DFT-LDA predicts that a neutral Rb interstitial in RbNaHgF6 (P312) (27-atom cell) (remark: doubtful: the average over energy may be far from the value at the Fermi level itself, and can even change the other way) has a DOS within ~0.4 eV of EF of 0.616 states/eV per atom. HSE predicts that Sc8Pd4AgHgIn2 (P2/m) has a DOS within ~0.4 eV of EF of 0.497 states/eV per atom. optB88-vdW gives Bi incorporated on the Hf sublattice in HfTiTe4 (P2/m, No. 10) (substituted fraction x = 1/4) a DOS within ~0.4 eV of EF of 0.346 states/eV per atom. GGA-PBEsol gives neutral antisite vanadium on the Rh sublattice in V2RhPt (Cmmm, No. 65) (supercell size: 32 atoms) a DOS within ~0.4 eV of EF of 0.968 states/eV per atom. SOGGA predicts that neutral antisite Al on the Ti sublattice in TiCu2Al (P2/m, No. 10) (supercell size: 36 atoms) has a DOS within ~0.4 eV of EF of 0.754 states/eV per atom. GGA-PBEsol gives Pd substituting for Si in CoNiSi (Pnma) (1 in 8) a DOS within ~0.4 eV of EF of 0.910 states/eV per atom, an electron spin polarization in an energy window around EF of -24.53 %, a cell spin magnetic moment of 5.074 μB and a largest on-site spin moment of 0.762 μB. DFT-LDA gives Zr6N5 (C2/m, No. 12) a DOS within ~0.4 eV of EF of 0.370 states/eV per atom. HSE predicts that neutral antisite P on the S sublattice (site 1 of 2) in La6SiP2S3 (C2/m, No. 12) (supercell size: 36 atoms) has a DOS within ~0.4 eV of EF of 0.246 states/eV per atom. r²SCAN predicts that Sc2MnAlC (C2/m, No. 12) has a DOS within ~0.4 eV of EF of 0.357 states/eV per atom. vdW-DF2 predicts that neutral B at an interstitial site in Ti3ZnCN (P-3m1, No. 164) (supercell size: 48 atoms) has a DOS within ~0.4 eV of EF of 0.482 states/eV per atom. rMS-RPBEl gives Mn incorporated on the vanadium sublattice in VIr3 (Pm-3m, No. 221) (substituted fraction x = 1/8) a DOS within ~0.4 eV of EF of 0.615 states/eV per atom, an electron spin polarization in an energy window around EF of 15.47 %, a cell spin magnetic moment of 3.58 μB and a largest on-site spin moment of 3.365 μB. SOGGA gives Ag2Cu7 (C2/m, No. 12) a DOS within ~0.4 eV of EF of 0.302 states/eV per atom. r²SCAN gives a neutral vacancy on the Cr sublattice in Ti3CrN4 (R-3m, No. 166) (supercell size: 32 atoms) a DOS within ~0.4 eV of EF of 0.329 states/eV per atom, an electron spin polarization in an energy window around EF of -12.64 %, a cell spin magnetic moment of 6.966 μB and a largest on-site spin moment of 2.336 μB. BEEF-vdW gives a neutral C interstitial in Ba2Au3Zn4Sn (P-4m2) (30-atom cell) a DOS within ~0.4 eV of EF of 0.436 states/eV per atom. r2SCAN+rVV10 gives Y2ScInN (P4/mmm, No. 123) a DOS within ~0.4 eV of EF of 0.476 states/eV per atom. HSE predicts that Ag incorporated on the Rh sublattice (next to 12 Rh) in Rh7Co (Fm-3m, No. 225) (substituted fraction x = 1/28) (remark: not the ground state) has a DOS within ~0.4 eV of EF of 0.727 states/eV per atom, an electron spin polarization in an energy window around EF of -10.99 % and a largest on-site spin moment of 2.527 μB. GGA-PBEsol predicts that neutral antisite Fe on the Al sublattice (site 2 of 2) in Sc12FeAl3 (P4/mmm, No. 123) (supercell size: 32 atoms) has a DOS within ~0.4 eV of EF of 1.357 states/eV per atom, an electron spin polarization in an energy window around EF of -7.83 %, a cell spin magnetic moment of 3.205 μB and a largest on-site spin moment of 2.439 μB. HSE12 predicts that Sn2Pt3S2Se8 (P3m1, No. 156) has a DOS within ~0.4 eV of EF of 0.045 states/eV per atom. HSE gives W incorporated on the Mo sublattice in Ti3Mo3Al2 (R32, No. 155) (substituted fraction x = 1/12) a DOS within ~0.4 eV of EF of 0.653 states/eV per atom. r2SCAN+SOC gives neutral antisite Ga on the Sn sublattice in Y3NiGa3Sn2 (P31m, No. 157) (supercell size: 27 atoms) a DOS within ~0.4 eV of EF of 0.432 states/eV per atom. HSE gives a neutral vacancy on the Ru sublattice in ScZrRuGa (P4mm, No. 99) (supercell size: 32 atoms) a DOS within ~0.4 eV of EF of 0.252 states/eV per atom. GFN1-xTB (tight binding) gives NbWMoS6 (P3m1) (remark: doubtful: it relaxed to a cell whose proportions differ from the given one's by over 8%) a DOS within ~0.4 eV of EF of 0.337 states/eV per atom. TPSS gives Ti6ZnTe2 (P-62m) a DOS within ~0.4 eV of EF of 0.877 states/eV per atom. PBEsol+U gives Br substituting for O in Mg2VO4 (Fd-3m) (1 in 16) a DOS within ~0.4 eV of EF of 0.072 states/eV per atom, an electron spin polarization in an energy window around EF of 99.72 %, a cell spin magnetic moment of 5 μB and a largest on-site spin moment of 1.754 μB. r²SCAN gives a neutral native Au interstitial in SrAu10Zn2 (P-1, No. 2) (supercell size: 26 atoms) a DOS within ~0.4 eV of EF of 0.265 states/eV per atom. BLYP gives a neutral vacancy on the Sn sublattice in MnSn2SbO8 (Cmmm, No. 65) (supercell size: 24 atoms) a DOS within ~0.4 eV of EF of 0.281 states/eV per atom, an electron spin polarization in an energy window around EF of 27.84 %, a cell spin magnetic moment of 3.294 μB and a largest on-site spin moment of 2.422 μB. BEEF-vdW predicts that Y3Zn2Ga (P-3m1, No. 164) has a DOS within ~0.4 eV of EF of 0.795 states/eV per atom. r²SCAN gives Y incorporated on the Hf sublattice in ScHf2Pt9 (P4/mmm, No. 123) (substituted fraction x = 1/8) a DOS within ~0.4 eV of EF of 0.389 states/eV per atom. SCAN+rVV10 predicts that Ga incorporated on the Co sublattice in D019 WCo3 (dopant: Ga, 8.33%) has a DOS within ~0.4 eV of EF of 0.651 states/eV per atom, an electron spin polarization in an energy window around EF of 11.93 %, a cell spin magnetic moment of 5.119 μB and a largest on-site spin moment of 0.974 μB. r²SCAN gives neutral antisite Zr on the Mn sublattice in HfZrMnFe (F-43m, No. 216) (supercell size: 32 atoms) a DOS within ~0.4 eV of EF of 0.769 states/eV per atom, an electron spin polarization in an energy window around EF of 8.31 %, a cell spin magnetic moment of 0.551 μB and a largest on-site spin moment of 0.388 μB. GGA-PBEsol predicts that Zn incorporated on the Mn sublattice in YMnGe (Pnma, No. 62) (substituted fraction x = 1/8) has a DOS within ~0.4 eV of EF of 0.749 states/eV per atom, an electron spin polarization in an energy window around EF of -4.23 %, a cell spin magnetic moment of 3.117 μB and a largest on-site spin moment of 3.146 μB. BEEF-vdW predicts that Fe3Se4 (R-3) has a DOS within ~0.4 eV of EF of 0.665 states/eV per atom, an electron spin polarization in an energy window around EF of 3.11 % and a largest on-site spin moment of 1.485 μB. In the lab, Fe3Se4 (monoclinic, pseudo NiAs type, C2/m) shows an ordered moment of 2.89 μB (powder, for Fe, 4.2 K, Fe(1) site, 2(c), neutron diffraction).